DFT results

1. SiC, O migration by the interstitial mechanism, 4H, charge -2: r2SCAN (remark: this method missed its lab check) migration energy barrier E_m within the (0 0 1) plane 2.98 eV
2. wurtzite ZnO (P63mc), Ga on Zn's site next to In on Zn's site: HSE06 binding energy E_b (positive means attraction) for Fermi level at the valence band maximum -0.49 eV, binding energy E_b (positive means attraction) for Fermi level in the middle of the gap -0.49 eV, binding energy E_b (positive means attraction) for Fermi level at the conduction band minimum -0.49 eV, binding energy E_b (positive means attraction) for neutral pair from neutral constituents -0.49 eV
3. C5H6O6U (P21/c), (011) surface, ending in O over half a plane of O and H: r2SCAN+rVV10 vertical relaxation of surface oxygen (negative towards the centre of the slab) -0.10 Å
4. stannic oxide, Al–vacancy pair moving on the Sn sublattice, rutile, q = -5: RPA+ on r2SCAN's orbitals (remark: The guest and the vacancy have formal charges of one sign, so they may repel, and be kept together only by the definition; this method missed its lab check) E_m (3D) 2.02 eV
5. Mn5Ir (Cmmm, No. 65), (010)-oriented surface, terminated by 2 Mn over MnIr: r2SCAN work function 4.24 eV
6. Sr2MgGe2O7 (P-421m), N on O's site, site 2c at 0 0.5 0.82: r2SCAN with HSE06 band edges trap level E_t − E_v (3+/2+) 0.04 eV, trap depth E_c − E_t (3+/2+) 5.45 eV, trap level E_t − E_v (0/-) 2.41 eV, trap depth E_c − E_t (0/-) 3.08 eV
7. Na2B12I12 (P-1, No. 2), V_I defect, site 2i at 0.33 0.49 0.24: DD-RSH-CAM trap level E_t − E_v (+/0) 1.01 eV, trap depth E_c − E_t (+/0) 2.77 eV, trap level E_t − E_v (0/-) 3.55 eV, trap depth E_c − E_t (0/-) 0.23 eV
8. NdCoC2 (Cc, No. 9), (001)-oriented surface, terminated by half a layer of Nd over Co: r2SCAN work function 2.72 eV